{"compound": "wurtzite GaN", "space_group": "P63mc", "system": "F-In pair (F_N–In_Ga), charge +1, spin 1/2, about Cs symmetry, nucleus: N with 3 Ga at 1.92 Å and 1 In at 2.12 Å, 2.12 Å from the atom with the most spin", "method": "HSE", "remark": "this charge is never the stable one", "net p spin on the atom (in its PAW sphere) [electrons]": 0.053}
{"compound": "TaAl3", "space_group": "I4/mmm", "system": "D022 structure, in shear on (001) along [010], other stresses relaxed", "method": "r²SCAN", "distance between the Ta-Al neighbours that the load stretches most (at 17.5% shear strain) [Å]": 3.225, "distance between the Ta-Al neighbours that the load stretches most (at 21% shear strain) [Å]": 3.316}
{"compound": "NbSi2", "space_group": "P6222", "system": "Re diffusion via vacancies, substituting for Nb, as a complex with a vacant Nb site", "method": "PBEsol on r2SCAN geometries", "remark": "not checked against measurements", "solute-vacancy binding energy (positive if they attract) [eV]": 0.34}
{"compound": "otherwise uncovered (11-20) surface of InN", "system": "reaction H2O(g) + CH3* → OH* + CH4(g) (exchange with a surface group; the molecule's H atom bonds to the surface group's C atom, and the rest of the molecule stays on the surface) at a surface In atom, neighbouring N capped by H, 1.40 nm² simulation cell", "method": "rev-vdW-DF2//r2SCAN+rVV10", "remark": "not checked against measurements", "activation barrier (from the adsorbed state) [eV]": 1.20, "transition-state energy (relative to the separated reactants) [eV]": -0.04}
{"compound": "Cu", "space_group": "Fm-3m", "system": "Ni_Cu-C_i pair, 108-site cell, d_pair = 4.03 Å, 1 host neighbor in common, CN(C–Cu) = 6", "method": "r²SCAN", "remark": "not checked against measurements; may not be converged with the k-mesh", "binding energy (positive if they attract) [eV]": -0.006}
{"compound": "amorphous In-Zn oxide (In:Zn = 1:5)", "system": "O atom (neighbours Zn at 1.93 Å (which has 3 O), Zn at 2.01 Å (5 O), In at 2.03 Å (4 O); 2.36 Å from the defect) at an O vacancy with one H 3.3 Å away (charge 0; as H on metal; the missing O was bonded to 4 Zn; the metals nearest to the vacant site are In at 1.8 Å, Zn at 2.0 Å, Zn at 2.1 Å, In at 2.5 Å and Zn at 3.4 Å)", "method": "LAK on r2SCAN geometries", "remark": "a learned potential made the glass; it may ionize in a larger cell; this form is never the stable one in HSE06", "net s spin on the atom (in its PAW sphere) [electrons]": 0.002, "net p spin on the atom (in its PAW sphere) [electrons]": 0.075}
{"compound": "pristine Co(0001)", "system": "Cl atom (bonded to 3 Co of the surface) of the adsorbed product of the step AlCl3 → AlCl2* + Cl*, surface coverage 1.19 nm⁻²", "method": "r2SCAN ΔSCF on r2SCAN+rVV10 geometries", "remark": "its lab check passed, but had no case like this; the product may have lower forms", "core-level Cl 2p3/2 binding energy (from the Fermi level, calibrated to one measured line) [eV]": 198.64}
{"compound": "bare Ru(10-10) following nitrogen adsorption, 2.2 × 10¹⁴ cm⁻² N added", "system": "periodic surface cell, 0.92 nm² in area", "method": "r2SCAN+rVV10", "remark": "r2SCAN+rVV10's magnetism here may be an artefact", "mean Bader charge before the modification (surface Ru bonded to 1 N of the added atoms) [e]": -0.04, "mean Bader charge after the modification (surface Ru bonded to 1 N of the added atoms) [e]": 0.27, "mean length of the intact back bonds to Ru before the modification (surface Ru bonded to 1 N of the added atoms) [Å]": 2.633, "mean length of the intact back bonds to Ru after the modification (surface Ru bonded to 1 N of the added atoms) [Å]": 2.668}
{"compound": "amorphous multicomponent oxide with In, Ga and Zn cations in a mole ratio of 1:3:6", "system": "H atom (neighbours Zn at 1.66 Å (which has 3 O), Zn at 1.76 Å (3 O); nearest O at 2.67 and 2.84 Å) at an O vacancy holding one H (charge 0; as H on metal; the missing O was bonded to 1 Ga and 3 Zn; nearest metals Zn at 1.8 Å, Zn at 2.0 Å, Ga at 2.2 Å, Zn at 2.5 Å and Zn at 3.2 Å)", "method": "LAK on r2SCAN geometries", "remark": "not checked against measurements; a learned potential made the glass; this form is never the stable one in HSE06", "isotropic ¹H hyperfine coupling [MHz]": 63.2, "principal ¹H hyperfine value (smallest in size) [MHz]": 59.5, "principal ¹H hyperfine value (middle in size) [MHz]": 60.0, "principal ¹H hyperfine value (largest in size) [MHz]": 70.0}
{"compound": "TaN", "space_group": "P-6m2", "system": "K diffusion via vacancies, substituting for Ta, as a complex with a vacant Ta site", "method": "r²SCAN", "remark": "a structure wasn't relaxed in its final electronic state", "Bader charge of K (at the transition state) [e]": 0.59, "magnetic moment of K (at the transition state) [μB]": 0.08, "relaxation volume (at the transition state) [Å³]": 4.9, "shortest K-N distance (at the transition state) [Å]": 2.33, "shortest K-Ta distance (at the transition state) [Å]": 2.83}
{"compound": "amorphous Ga-Zn oxide (Ga:Zn = 2:1)", "system": "O atom (neighbours Ga at 1.83 Å (which has 4 O), Zn at 1.96 Å (4 O), Zn at 2.00 Å (4 O)), defect-free, quenched sample 4, 1 eV broadening, energy scale calibrated to ZnO's measured peak", "method": "LAK with a full core hole on r2SCAN geometries", "remark": "not checked against measurements; a learned potential made the glass", "peak cross-section of the O K-edge absorption (1st of 2 peaks) [Mb]": 1.23, "peak cross-section of the O K-edge absorption (2nd of 2 peaks) [Mb]": 0.79}
{"compound": "tetragonal PbTiO3", "space_group": "P4mm", "system": "Pt on Pb's site", "method": "r2SCAN with HSE06 band edges", "remark": "spin-orbit coupling matters here, and is left out; less sure for a partly filled d or f shell; a charge may not be stable; the host's gap is unsure", "transition level above valence band (+2/+1) [eV]": 0.17, "transition level below conduction band (+2/+1) [eV]": 2.89, "transition level above valence band (+1/0) [eV]": 0.27, "transition level below conduction band (+1/0) [eV]": 2.79}
{"compound": "the reaction SiH2I2* → SiH2I* + I* on Si-terminated MnP-type RhSi(011) (axes b < a < c) precovered with 10.1 F per nm²", "system": "1.58 nm² cell", "method": "optB88-vdW//rev-vdW-DF2", "remark": "the same calculation in rev-vdW-DF2 missed its lab check on clean surfaces' barriers; the layer has a lower arrangement that the search missed; the barrier may be too high, as the path starts above the reactants' lowest state; the surface itself rearranges; counts from the reactant's rearranged layer; the top may be too high, as its layer is in a higher form than the reactant's; may include a further rebuilding of the surface; the clean surface's value is doubtful", "energy of the transition state less that on the clean surface, both relative to the gas [eV]": 2.12}
{"compound": "a-InGaO (In:Ga = 2:1)", "system": "Ga atom (with a share of the trapped electrons; neighbours O at 1.83, 1.88 and 1.90 Å; nearest metal In at 2.95 Å; 2.68 Å from the defect) at an O vacancy holding one H (charge -1; as H on metal; the missing O was bonded to 4 In; nearest metals In at 2.1 Å, In at 2.2 Å, In at 2.3 Å, In at 2.4 Å and Ga at 2.7 Å)", "method": "HSE06 on r2SCAN geometries", "remark": "such values missed their lab check; a learned potential made the glass; it may ionize in a larger cell; metals trap two of the electrons, and in HSE06 such forms are almost never as stable as charge +1", "quadrupole coupling C_Q of ⁷¹Ga [MHz]": 18.3, "field-gradient asymmetry η": 0.10}
{"compound": "HfO2 with an interfacial layer of SiO2 on Si0.75Ge0.25(001) strained to match silicon", "system": "O atom (bonded to 2 Si at 1.60 to 1.62 Å with an angle of 163°; 3.5 Å from the defect's centre; 2.6 Å into the amorphous SiO2 from the Si0.75Ge0.25/SiO2 interface at the channel's lower face) at a Si dangling bond (backed by two Ge and one Si) with P in place of the Si (charge 0; 0.5 Å into the Si0.75Ge0.25 from the Si0.75Ge0.25/SiO2 interface at the channel's lower face) in a stack", "method": "HSE06 ΔSCF", "remark": "atoms' shifts narrowly missed their lab check; one small model of the interface; the alloy is an ordered stand-in", "core-level O 1s binding-energy shift (relative to the same atom without the defect) [eV]": -0.14}
{"compound": "orthorhombic (Pca2_1) ZrO2(001) ferroelectric capacitor with Ti-terminated TiN(111) electrodes at zero bias", "system": "8 cation planes thick, rock-salt TiN strained to fit the film, abrupt single-domain model, polarization counted from cubic fluorite, with 1/2 H added for each outermost cation at its top interface, polarized away from the top interface", "method": "RPBE on r2SCAN+rVV10 geometries", "remark": "not checked against measurements; a band edge is near the Fermi level in r2SCAN+rVV10, so carriers may spill into the film; electrons in the film probably pin an interface's barrier; a band edge is near the Fermi level in r2SCAN+rVV10, so carriers may spill into the film in the reference capacitor; electrons in the film probably pin an interface's barrier in the reference capacitor", "shift of the top interface's electron barrier from the stoichiometric interface's [eV]": -0.10}
{"compound": "bare InP(110) slab", "system": "etch step *In + *PH2 + HF(g) → *In-F + PH3(g) (HF turning PH2 into PH3; once the site has reacted with 2 HF), simulation box with 1.47 nm² in-plane area", "method": "r2SCAN+rVV10", "remark": "the saddle covers only a later part of the step", "In-F distance at the transition state (a bond that the reaction forms) [Å]": 2.50, "P-H distance at the transition state (a bond that the reaction forms) [Å]": 2.27, "F-H distance at the transition state (a bond that the reaction breaks) [Å]": 0.95, "P-In distance at the transition state (a bond that the reaction breaks, shorter of two) [Å]": 2.60, "P-In distance at the transition state (a bond that the reaction breaks, longer of two) [Å]": 3.20}
{"compound": "amorphous In-Ga-Zn oxide (In:Ga:Zn = 10:1:1)", "system": "Ga atom (bonded to 5 O at 1.83 to 2.13 Å), defect-free, quenched sample 7", "method": "r²SCAN", "remark": "such values missed their lab check; a learned potential made the glass; the sign means little, as η is near 1", "quadrupole coupling C_Q of ⁷¹Ga [MHz]": 16.0, "field-gradient asymmetry η": 0.97}
{"compound": "intermediate of the gas-phase silylation Ir(cod)Cp + SiH4 → Ir(SiH3)(cod) + CpH", "system": "singlet, whose only reacting bonds are the old Ir-C and the new Ir-Si; cod: 1,5-cyclooctadiene", "method": "ωB97X-D3(BJ)", "entropy at 298 K and 1 bar relative to the separated reactants [J/(mol K)]": -144.4, "Ir-H distance (additional bond between the two reactants) [Å]": 1.59, "Ir-H Mayer bond order (additional bond between the two reactants)": 0.82, "total Hirshfeld charge on the first reactant's atoms [e]": 0.13}
{"compound": "a Ge dangling bond (backed by two Ge and one O) with added SH near the interface of HfO2 on Ge(001)", "system": "0.3 Å into the Ge from interface 2, the lower (001) face of Ge against HfO2", "method": "HSE", "remark": "one site in one model; one charge is only metastable; a lower structure may be missing; a nearby site is lower; a lower state of another sort isn't counted; this method missed its lab check", "transition level above valence band of Ge (+1/0) [eV]": -0.48}
{"compound": "reaction Ti(CH3CH(CH3)O)* → TiO* + CH3CHCH3* on N/Ti-terminated TiN(100)", "method": "rev-vdW-DF2", "remark": "this method puts whole depositions too far uphill", "reaction energy (each species adsorbed separately) [eV]": -0.66}
{"compound": "clean (111) surface of Cu2O", "system": "C atom (bonded to 3 C and Ru; one of 2 alike) of intact adsorbed Ru(EtCp)2, surface coverage 0.81 nm⁻²", "method": "r2SCAN ΔSCF on r2SCAN+rVV10 geometries", "remark": "not checked against measurements; another termination may be more stable; the surface is metastable, as it has a lower form; less sure, as electrons probably drifted into a level that the hole pulls down", "core-level C 1s binding-energy shift (relative to C bonded to 3 C and Ru in gaseous Ru(EtCp)2) [eV]": 0.27, "final-state (screening) part of the C 1s shift (relative to C bonded to 3 C and Ru in gaseous Ru(EtCp)2) [eV]": -1.12}
{"compound": "adsorbed CH2CHCH on the Ni-terminated δ-phase Ni2Si(100) slab (lattice parameters b < a < c) with a preadsorbed Si coverage of 11.5 nm⁻²", "system": "slab area 1.05 × 10⁻¹⁴ cm² per cell", "method": "rev-vdW-DF2", "remark": "this method missed its lab check on clean surfaces; the surface itself rearranges", "formation energy (against CH4(g) and H2(g)) [eV]": 2.20, "change in adsorption energy from the clean surface (positive if weaker) [eV]": -0.64}
{"compound": "pristine Ni(111)", "system": "ordered monolayer of the phosphonic acid C12H24F3O3P (R-PO(OH)2 → RPO3H* + ½ H2, R = 12,12,12-trifluorododecyl), 1-molecule cell, 3.85 molecules/nm²", "method": "rev-vdW-DF2", "remark": "not checked against measurements", "reaction energy per molecule (from the uncoated surface and the gas, negative if favourable) [eV]": -2.28, "reaction energy per area (from the uncoated surface and the gas, negative if favourable) [eV/nm²]": -8.8, "work function of the uncoated surface [eV]": 5.37}
{"compound": "monoclinic HfO2", "space_group": "P21/c", "system": "Zr-O pair (Zr_Hf–O_i), charge +1, spin 1/2, about C1 symmetry, nucleus: O with 3 Hf at 2.05 to 2.13 Å and 1 O at 2.29 Å, 2.29 Å from the atom with the most spin", "method": "HSE", "remark": "this charge is never the stable one", "principal ¹⁷O hyperfine value (smallest in size) [MHz]": -5.83, "principal ¹⁷O hyperfine value (middle in size) [MHz]": -6.24, "principal ¹⁷O hyperfine value (largest in size) [MHz]": -59.1, "core-polarization part of the isotropic ¹⁷O hyperfine coupling [MHz]": 14.9}
{"compound": "diamond cubic Si", "system": "O at a substitutional site (O_Si), total spin moment of 0 μB in the 0 charge state and 1 μB in the -1 charge state", "method": "r2SCAN + one-dimensional multiphonon theory with HSE06 coupling", "remark": "it has rearranged away from the named sites; from an extrapolated curve; such values missed their lab check badly, and real capture can be far faster", "direct multiphonon capture cross-section at 300 K (electron capture at charge 0) [cm²]": 4.9e-15}
{"compound": "gas-phase dissociative ionization e⁻ + SnH2(NMe2)2 → SnH2(NMe2) + NMe2⁺ (rearranged) + 2 e⁻", "method": "CCSD(T)//ωB97X-D3(BJ)", "remark": "not checked against measurements", "thermochemical threshold energy at 0 K [eV]": 8.32}
{"compound": "Hf0.5Zr0.5O2 (polar orthorhombic, No. 29) doped with Y on 3.12% of cation sites and F on 1.56% of anion sites", "system": "fully relaxed Zr16Hf15YO63F supercell, one special quasi-random structure", "method": "LDA", "remark": "not checked against measurements", "lattice constant a [Å]": 5.205, "lattice constant b [Å]": 5.007, "lattice constant c [Å]": 5.027}
{"compound": "one C atom on free-standing pristine graphene", "system": "where it lands", "method": "r2SCAN+rVV10", "distance from the sheet's mid-plane [Å]": 1.53, "Bader charge of C [e]": 0.01, "magnetic moment in the PAW sphere of C [μB]": 0.12, "shortest distance from the guest C to the sheet's C [Å]": 1.53, "largest displacement of an atom of the sheet [Å]": 0.47, "net spin moment [μB]": 0.00}
{"compound": "amorphous In-Ga-Zn oxide (In:Ga:Zn = 1:2:1)", "system": "O atom (of those within 4 Å) whose 1s level changes most at an O vacancy (charge 0)", "method": "r2SCAN ΔSCF", "remark": "not checked against measurements; a learned potential made the glass; some sites include a lasting rearrangement of the glass", "core-level O 1s binding-energy shift (relative to its element's mean in the defect-free film, mean over 32 sites) [eV]": -0.12, "core-level O 1s binding-energy shift (relative to its element's mean in the defect-free film, lowest of 32 sites) [eV]": -1.14, "core-level O 1s binding-energy shift (relative to its element's mean in the defect-free film, highest of 32 sites) [eV]": 0.63, "scatter (1σ) of the core-level O 1s binding-energy shift (over 32 sites) [eV]": 0.47, "core-level O 1s binding-energy shift (relative to its element's mean in the defect-free film, mean over the 7 sites where it's bonded to 2 Ga and 1 Zn) [eV]": 0.14, "core-level O 1s binding-energy shift (relative to its element's mean in the defect-free film, mean over the 3 sites where it's bonded to 2 In and 1 Ga) [eV]": -0.39}
{"compound": "4H-SiC", "space_group": "P63mc", "system": "Cl on C's site next to Ga on Si's site, 4H polytype, charge -2, on the C site with 4 Si at 1.88 to 1.90 Å and the Si site with 4 C at 1.88 to 1.89 Å, atom: Si with 3 C at 1.85 to 1.86 Å and 3 Si at 2.48 to 2.49 Å, 2.6 Å from the defect", "method": "r2SCAN ΔSCF", "remark": "such values missed their lab check; the frozen core may make Si's shifts 10 to 20% too large", "core-level Si 2p binding-energy shift (relative to the same site in the perfect crystal) [eV]": -1.71, "core-level Si 2p binding-energy shift (relative to the mean over Si's sites in the perfect crystal) [eV]": -1.69, "initial-state part of the Si 2p shift (relative to the same site in the perfect crystal) [eV]": -1.29, "final-state (screening) part of the Si 2p shift (relative to the same site in the perfect crystal) [eV]": -0.42}
{"compound": "H_i near the a-Al2O3/1L-MoS2 interface", "system": "0.3 Å inside 1L MoS2 from interface #2, 1 O neighbours at charge +1, 1 S neighbours at charge -1", "method": "HISS", "remark": "one site in one model; one charge is only metastable; includes a wider rearrangement of the stack; its depth differs with its charge; the same calculation in HSE06 missed its lab check", "transition level above valence band of monolayer MoS2 (+1/0) [eV]": 5.21, "transition level above valence band of monolayer MoS2 (+1/-1) [eV]": 3.61}